Simulation summary

[r2SCAN] MgAs2(201) in No. 33: specific surface energy = 0.6 J m-2
[r2SCAN] ScCoGe3(131) in No. 65, treated as non-magnetic: specific surface energy = 1.1 J m-2
[r2SCAN+rVV10] Sm4AlSe2(011) in No. 63: specific surface energy = 1.0 J m-2
[r2SCAN+rVV10] KAgSe in No. 129: modulus of rigidity (G) = 15 GPa, Young's modulus = 40 GPa
[r2SCAN] NaGe3P3 in Pmc21: B0 = 33 GPa
[r2SCAN] Mn3Ir(10-13) in No. 194: electron work function = 4.2 eV
[r2SCAN] ZrRhSn in P-62c, (11-22) surface, another cut: specific surface energy = 1.5 J m-2
[r2SCAN] LiCuO(110) in No. 139: specific surface energy = 0.5 J m-2
[r2SCAN] MgCuAs in P4/nmm: calculated density = 5.50 g/cm³, signed distance to the hull of all other phases (positive above) = 22 meV atom⁻¹, crystal binding energy relative to isolated atoms = 3.25 eV per atom
[r2SCAN] alpha-quartz SiO2 in No. 152: modulus of rigidity (G) = 44 GPa, Young's modulus = 96 GPa [lab value: shear modulus 45 GPa (quartz), Young's modulus 76 GPa (quartz, single crystal, whisker, tensile along whisker axis)]
[r2SCAN+rVV10] Ca7Sb3N2 in I4/mmm, (001) surface: specific surface energy = 0.5 J m-2
[PBEsol] LaFeSi in No. 129: calculated density = 6.43 g/cm³, signed distance to the hull of all other phases (positive above) = -63 meV atom⁻¹, electronic DOS g(EF) = 0.94 per eV per atom
[r2SCAN+rVV10] KBiP2S6 in No. 4: modulus of rigidity (G) = 13 GPa, Young's modulus = 32 GPa
[r2SCAN+rVV10] Al2SnTe in No. 122: E_form = -0.1 eV per atom
[r2SCAN] Mn4Co3 in R-3: calculated density = 7.91 g/cm³, signed distance to the hull of all other phases (positive above) = 49 meV atom⁻¹, crystal binding energy relative to isolated atoms = 4.03 eV per atom, electronic DOS g(EF) = 0.56 per eV per atom
[r2SCAN] TiNi in No. 139: calculated density = 6.60 g/cm³, signed distance to the hull of all other phases (positive above) = 47 meV atom⁻¹, crystal binding energy relative to isolated atoms = 5.02 eV per atom, electronic DOS g(EF) = 1.02 per eV per atom [lab value: TiNi (austenite, Pm-3m): density 6.45 g/cm³]
[r2SCAN+DMFT at 600 K with a fixed double counting] Hf2TiC3 in No. 164: magnetic-ion contribution to the states at the poorer edge of the DMFT gap (0 if there is no gap or a wide band sets it) = 0.00 %
[r2SCAN0] ScGeTe4 in No. 12: computed Eg (direct) = 1.21 eV, calculated density = 4.61 g/cm³, signed distance to the hull of all other phases (positive above) = 78 meV atom⁻¹
[r2SCAN] AgZn2GaSe4 in I-4: E_form = -0.7 eV per atom
[r2SCAN] CaAg2O4 in I41/a, (001) surface: specific surface energy = 1.4 J m-2
[HSE06] AgP2 in No. 14: net magnetic moment μ = 0.0 μ_B/atom
[r2SCAN] ScIn3 in No. 139: E_form = -0.4 eV per atom
[r2SCAN] YZr3N4 in No. 65: V/N = 13 Å^3/atom
[r2SCAN] Sc2O2S in No. 194: modulus of rigidity (G) = 75 GPa, Young's modulus = 193 GPa